Calculated properties

orthorhombic HgZn$_3$SeTe$_3$ (Pmm2), +1.12% shear, axes [100] and [010] by HSE06 -> calculated smallest valence-to-conduction band gap at the same k-point 1.219 eV, strain energy per atom 0.163 meV atom⁻¹, shear stress 0.162 GPa
tetragonal Nb$_2$Co (I4/mcm), -3% isotropic strain within the (110) plane by PET-OMAD-S (machine-learned potential) -> volume per atom 14.8 Å³ per atom